HfB2 (P6/mmm), Re migration by the interstitial mechanism by RPBE on r2SCAN geometries (remark: not checked against measurements; may not be converged with the cell's size) => dissolution energy of Re at the rate-limiting saddle point (reference: bulk rhenium) 14.28 eV
In2O3 (Ia-3) with Ge on 1.56% of the In sites (4.8×10²⁰ cm⁻³), periodic array of neutral dopants, site beside 6 O, at the undoped r2SCAN lattice, site symmetry -3, no spin-orbit coupling by r²SCAN (remark: not checked against measurements; another form is close in energy, and other methods may prefer it) => doped-to-undoped band velocity ratio at the Fermi surface, corrected for supercell band folding 1, spectral weight of the unfolded band at the Fermi surface 98 %, proportion of the band's wavefunction weight on Ge sites at E = EF 1.2 %, band weight on replaced host atom (undoped, at FS) 0.9 %
a single Al adatom at an A step (with a square microfacet) of Ti(0001) by transition-state theory on PBEsol (remark: the same calculation in r2SCAN+rVV10 missed its lab check on barriers; only a scale, as the barrier is under 3 kT) => per-path rate constant for adatom hopping on the terrace at 250 °C 3.3e+11 s⁻¹, per-path rate constant for adatom hopping on the terrace at 400 °C 5.9e+11 s⁻¹
bare monoclinic ZrO2(-111), C atom (in C2F3O2; bonded to 2 O and C) of reacted CF3COOH (split into C2F3O2 (on Zr) and H (on O)), coverage 0.75 per nm² by r2SCAN on r2SCAN+rVV10 geometries (remark: other products may be lower; less sure, as electrons probably drifted into a level that the hole pulls down) => final-state Bader charge of C, including the core-hole charge 0.58 e, extra electrons in the adsorbate's Bader volumes with the core hole relative to the ground state (overestimate of charge transfer) 0.33
amorphous SiO2 with one OH group to six Si (modelled as Si36O75H6), reaction Si-O + H2S → Si-SH + H-O of one molecule with one Si-O bond, at one 1.63 Å bond picked for a low transition state, with the attacked Si bonded to 4 O, and the leaving O to 2 Si at an angle of 136° to the bond, with the molecule beside it, before it reacts by r2SCAN+rVV10 (remark: the glass is a bond-switching model) => distance of the departing oxygen atom from the attacked silicon atom 1.63 Å, Si···S separation of the attacked centre and the guest molecule's S 4.28 Å, distance between the S of the molecule and the transferred H 1.34 Å, distance of the transferred hydrogen atom from the leaving oxygen atom 2.71 Å
gaseous RhCp(N2), name: (cyclopentadienyl)(dinitrogen)rhodium by CCSD(T)//ωB97X-D3(BJ) (remark: not checked against measurements) => anion vertical detachment energy 1.48 eV
non-crystalline In-Ga oxide of metal composition In:Ga = 1:5, O atom (bonded to 2 In and 2 Ga at 1.91 to 2.43 Å), defect-free, melt-quenched sample 8 by r2SCAN with semicore states (remark: such values missed their lab check; a learned potential made the glass) => ¹⁷O QCC (C_Q) -3.04 MHz
clean AlAs(001)-c(4×4)β, reaction PH3(g) → PH2* + H* (dissociative adsorption) at the two atoms of one dimer (bare As and bare As), the dimer is the middle one of its block, 1.28 nm² cell by transition-state theory on rev-vdW-DF2//r2SCAN+rVV10 (remark: r2SCAN+rVV10 missed its lab check on barriers) => lg(r/s⁻¹) per vacant site for reaction from the gas phase at 400 °C and 1 Torr -8.6, lg(r/s⁻¹) per vacant site for reaction from the gas phase at 550 °C and 1 Torr -6.4, lg(r/s⁻¹) per vacant site for reaction from the gas phase at 700 °C and 1 Torr -4.8, log10(k/s⁻¹) from the adsorbed state at 400 °C -0.8
0.25 ML O(hcp)/Ru(0001)-(2×2), Cl atom (bonded to Ge; one of 3 alike) of intact adsorbed GeCl4, adsorption density 0.99 nm⁻² by r2SCAN ΔSCF on r2SCAN+rVV10 geometries (remark: not checked against measurements; at best metastable, as a reacted form is lower) => BE(Cl 2p3/2) + Φ(adsorbate-free surface) − BE(Cl 2p3/2, Cl bonded to Ge in GeCl₄ gas) -2.05 eV, Cl 2p3/2 BE shift, initial-state part (adsorbate-free surface WF added, reference: Cl bonded to Ge in gas-phase GeCl₄) 0.52 eV, electronic relaxation part of the work-function-corrected chlorine 2p3/2 XPS shift vs. Cl attached to Ge in GeCl₄ vapour (Φ of the adsorbate-free surface added) -2.57 eV
non-crystalline Ga-Zn oxide of metal composition Ga:Zn = 1:1, O atom (bonded to 2 Ga and 1 Zn; 3.77 Å from the defect) at interstitial H (charge -1; as a hydroxyl; nearest metals Ga at 2.5 Å, Zn at 2.6 Å, Zn at 2.7 Å, Ga at 2.7 Å and Ga at 3.6 Å) by HSE06 on r2SCAN geometries (remark: such values missed their lab check; a learned potential made the glass; metals trap two of the electrons; includes a lasting rearrangement of the glass) => ¹⁷O QCC (C_Q) 5.87 MHz
aqueous Si(NH₂)₃-N(CH₃)SiH₃ + HF + H₃O⁺ reaction (Si–N cleavage, SiCN cluster model), 1 M pre-complexed etchant, +3 explicit H2O, associative route by LC-ωPBE-D3(BJ)/SMD//B3LYP-D4 (remark: this method missed its lab check) => Gibbs energy change from the separated reactants to the first intermediate (adduct) at 25 °C -58.7 kJ mol⁻¹, free energy of the second transition state (2 hydrogen transfers) with respect to the isolated reactants at 25 °C -57.0 kJ mol⁻¹, ΔG of the second intermediate vs. separated reactants (adduct, 25 °C) -99.6 kJ mol⁻¹, G(INT3, adduct) − G(separated reactants) at 25 °C -101.0 kJ mol⁻¹
pre-reaction complex of the gas-phase protolysis AlF₃ + CH₃CH₂OH → Al(CH₃CH₂O)F₂ + HF, 2S+1 = 1 by ωB97X-D3(BJ) => entropy relative to the separated reactants at 298 K and 1 bar -150.3 J/(mol K), q_Hirshfeld (first reactant fragment) -0.37 e
amorphous InGaZnO_x (In/Ga/Zn molar ratio 1/1/2), metal atom (of those within 4 Å) whose 1s level changes most at an O vacancy (charge +2) by LAK ΔSCF on r2SCAN geometries (remark: not checked against measurements; a learned potential made the glass; some sites include a lasting rearrangement of the glass) => Zn 2p XPS BE shift variability between sites where the probed atom is Zn (1 SD, n = 22) 0.27 eV
amorphous InGaZnO_x (In/Ga/Zn molar ratio 3/1/1), O atom (bonded to 2 In and 1 Ga; 3.55 Å from the defect) at an O vacancy (charge +2; the missing O was bonded to 2 In and 1 Ga; nearest metals Ga at 2.1 Å, In at 2.2 Å, In at 2.3 Å, In at 3.2 Å and Zn at 3.3 Å) by HSE06 on r2SCAN geometries (remark: such values missed their lab check; a learned potential made the glass; includes a lasting rearrangement of the glass) => ¹⁷O QCC (C_Q) 6.41 MHz
added W atom in a-Si₂N₂O, defect charge +2, EF at mid-gap, mean over cells (lowest-energy site in each) by DD-PBE0 on r2SCAN geometries (remark: not checked against measurements; a learned potential made the glass; the guest binds to a flaw of the glass in some cells) => dissolution energy with respect to a free W atom -2.77 eV
SiH₃CH₃_ad → CH₃_ad + SiH₃_ad on Co-precovered CoSi₂(111) (Si-term., 5.4 Co_ad/nm²), in-plane cell area 1.12 nm² by r2SCAN+rVV10//rev-vdW-DF2 (remark: not checked against measurements; may include the slab's own magnetism; an adsorbed state may be short-lived; it may split as it lands; the program warned about an electronic state) => surface reaction energy ΔE, each adsorbate in its own cell -0.73 eV
normal Hf-O bond near the interface of a-HfO₂ on a-SiO₂, 0.9 Å into the amorphous HfO2 from interface 2, total charge 0, reaction: Hf-O + H2 → Hf-H + H-O by RPBE (remark: one path at one site in one model; the bonds that change differ from those named; not checked against measurements) => forward activation energy 1.25 eV, reverse barrier 0.70 eV, ΔE_rxn 0.55 eV
amorphous Si₄₆N₃₂C₂₆H₂₈ (SiCN:H, [H] = 21 at.%), reaction Si-H + HBr → Si-Br + H2 of one molecule with one Si-H bond, at one 1.49 Å bond picked as typical, with the attacked Si bonded to 1 H, 1 N and 2 C, and the leaving H to 1 Si, at the transition state by r2SCAN+rVV10 (remark: the glass is a bond-switching model) => partial charge of the attacked silicon from Bader analysis 2.78 e, Bader charge on the leaving H atom -0.44 e, net Bader charge on the reacting molecule's Br -0.50 e, Bader effective charge of the H atom that undergoes transfer 0.20 e
aqueous cleavage of the Si-N bond of SiCl(OH)2-NHSiH3 (a cluster model of nitride with leftover Cl) by F⁻ with NH4⁺, 1 M pre-complexed etchant, +3 explicit H2O, associative route by ωB97M-V/SMD//B3LYP-D4 (remark: this method missed its lab check) => electronic complexation energy (reactant complex minus separated reactants) -56.2 kJ mol⁻¹, TS1 electronic energy relative to the free reactants (Si-F bond forms) -42.4 kJ mol⁻¹, Eel(INT1, adduct) − Eel(separated reactants) -82.3 kJ mol⁻¹, electronic energy ΔE of the second TS (transfer of H) measured from the separated reactants -15.8 kJ mol⁻¹, electronic energy of the addition intermediate Int2 relative to the separated-reactant asymptote -57.6 kJ mol⁻¹, TS3 electronic energy (H transfer, vs. free reactants) -41.8 kJ mol⁻¹
ZnInGaO4 (R3m), Co on Zn's site, ordered model, neutral, 3 unpaired electrons, 1e20 defects/cm³, averaged over directions by r2SCAN + T-matrix and Boltzmann transport (remark: this method missed its lab check; leaves out scattering by the defect's spin or reorientation; the real, disordered material conducts heat much less well; probably a little high, from the phonon mesh) => suppression of the phonon thermal conductivity at 300 K 0.93 %, additional thermal resistivity at 300 K 0.39 m K/kW
amorphous InGaZnO_x (In/Ga/Zn molar ratio 3/2/1), In atom (with a share of the trapped electrons; neighbours O at 2.15, 2.24 and 2.32 Å; nearest metal Ga at 2.67 Å; 4.01 Å from the defect) at interstitial H (charge -1; as a hydroxyl; nearest metals Ga at 2.4 Å, In at 2.7 Å, Ga at 2.8 Å, Ga at 3.0 Å and Ga at 3.0 Å) by r²SCAN (remark: such values missed their lab check, which had only other elements; a learned potential made the glass; metals trap two of the electrons, and in HSE06 such forms are almost never as stable as charge +1) => indium-115 quadrupolar coupling C_Q -422 MHz, electric field gradient asymmetry parameter 0.48
sublimation 1/2 Al2(C7H16NO)2(tBu)4(s) → AlC15H34NO(g) (C7H16NO has SMILES CC(C)(C)NCCC[O-]), hypothetical molecular solid isotypic with the gallium analogue, ordered approximant of a disordered crystal, C2/c, Z(primitive) = 4 by r2SCAN-D4//rev-vdW-DF2 (remark: the same calculation in rev-vdW-DF2 missed its lab check on differences between like compounds) => sublimation energy at 0 K without ZPE 117.1 kJ mol⁻¹, Δ_subH at 298 K (approximated by static Δ_subE − 2RT) 112.1 kJ mol⁻¹
clean β-Ga₂O₃(010) surface, C atom (bonded to 3 H and N; one of 4 alike) of intact adsorbed SiMe2(NMe2)2, adsorption density 0.73 nm⁻² by PBEsol ΔSCF on r2SCAN+rVV10 geometries (remark: its lab check passed, but had no case like this; the surface is metastable, as it has a lower form; at best metastable, as a reacted form is lower) => C 1s BE (vs. E_vac of the adsorbate-free surface, one-point calibration to experiment) 291.96 eV
bare wurtzite ZnO(10-10), ligand transfer O* + GeF4 → O-GeF3* + F*, which hands F to a top Zn atom (originally bonded to 3 O), 1.34 nm² cell by HSE06-D3(BJ)//r2SCAN+rVV10 (remark: not checked against measurements) => E_ads before reaction (negative = bound) -2.52 eV, reaction energy referenced to the separated reactants -2.07 eV
reaction Mo(Cp)* → Mo* + (Cp)* on Mo/Si-terminated tetragonal MoSi2(110) by rev-vdW-DF2 (remark: this method missed its lab check; DFT didn't follow the whole path) => activation barrier relative to the adsorbed reactant 2.09 eV
CuAu-ordered GaAlAs2 (P-4m2), vanadium (V, which isn't a vacancy) on Al's site, an ordered alloy by DD-RSH-CAM (remark: this method missed its lab check on levels) => no-phonon line energy for hole trapping by the defect in charge state -1 1.32 eV, Franck-Condon shift dFC for capture of a hole by a center of charge -1 0.23 eV, avg. phonon energy (h⁺ capture at q = -1) 25 meV, HR factor S, lower limit (h⁺ capture, charge state -1) 9.4, classical energy barrier for hole capture by multiphonon emission at charge -1 1.26 eV, PL band maximum ħω_max for radiative capture of a VBM hole in charge state -1 1.09 eV
the aqueous cleavage of the Ge-Si bond of GeH2(OH)-SiH3 (a cluster model of SiGe) by OH⁻ with N(CH3)4⁺, 3 further explicit waters, etchant at 1 mol/L, its parts already together, associative path by PBE0-D3(BJ)/SMD//B3LYP-D4 (remark: this method missed its lab check) => ΔG(separated reactants → reactant complex) at 25 °C 0.9 kJ mol⁻¹, ΔG at 25 °C from the separated reactants to the first transition state (Ge–O bond formation with hydrogen transfer) 32.1 kJ mol⁻¹, Gibbs energy change from the separated reactants to the first intermediate (adduct) at 25 °C 29.4 kJ mol⁻¹, Gibbs energy at 25 °C of the second transition state, where the germanium–silicon bond breaks, referenced to infinitely separated reactants 85.8 kJ mol⁻¹, free energy of intermediate 2, with the bond cleaved and a new group on the centre, relative to the isolated reactants at 25 °C 66.0 kJ mol⁻¹, Gibbs energy ΔG of transition state 3 (hydrogen transfer step) with respect to infinitely separated reactants at 25 °C 76.5 kJ mol⁻¹
GaAs(110) with one OH adsorbed at each top-layer Ga site and one H at each top-layer As site, surface O atom (bonded to H and Ga, and to Al of the adsorbate; level with the adsorbate-free surface's top heavy atom) beside the adsorbed product of the step O-H* + AlMe3 → O-AlMe2* + CH4, adsorption density 0.74 nm⁻² by r2SCAN on r2SCAN+rVV10 geometries (remark: the surface is metastable, as it has a lower form; the product may have lower forms) => Bader atomic charge q(O) in the electronic ground state -1.37 e, final-state Bader charge of O, including the core-hole charge -0.85 e
pristine Mo(110), C atom (bonded to N and 3 C) of intact adsorbed tBuNH2, adsorption density 0.89 nm⁻² by RPBE ΔSCF on r2SCAN+rVV10 geometries (remark: not checked against measurements) => core-level C 1s binding-energy shift (relative to C bonded to N and 3 C in gaseous tBuNH2, after adding the adsorbate-free surface's work function) -0.34 eV
the reaction Ir(C2H4)2(Cp)* → Ir(cyclo[CCHCHCHCH])(C2H4)2* + H* on Ir(211) precovered with 7.7 O per nm², 1.82 nm² cell by RPBE//rev-vdW-DF2 => activation barrier relative to the adsorbed reactant 1.32 eV
β-silicon nitride, B_Si-C_Si, overall spin moment 2 μB when the defect charge is +1, 1 μB when it is 0, metastable arrangement when it is +1 by HISS (remark: this method missed its lab check) => donor level (+/0) above Ev 0.77 eV, donor level (+/0) below Ec 5.86 eV
loss of CH₃ from adsorbed Ta(CH₃)₃Cl₂, giving Ta(CH₃)₂Cl₂* and CH₃*, on Al-terminated Al₃Ta(110) already carrying 7.2 CH₃ per nm², in-plane cell area 1.4 nm² by harmonic transition-state theory on rev-vdW-DF2 (remark: this method missed its lab check on clean surfaces' barriers; the layer has a lower arrangement that the search missed; the barrier may be too high, as the path starts above the reactants' lowest state; the layer rearranges into a higher form than its reference, and a lower one may exist; a lower path may have been missed; only an estimate, as no saddle converged; may be too fast, as any rise to the separated fragments isn't counted; DFT didn't follow the whole path) => log10 of the forward rate constant in s⁻¹ at 200 °C -1.9, log10 of the forward rate constant in s⁻¹ at 300 °C 0.6, log10 of the forward rate constant in s⁻¹ at 400 °C 2.4, common logarithm of the reaction probability per surface collision from the gas phase at 300 °C, layer blocking not included -13.9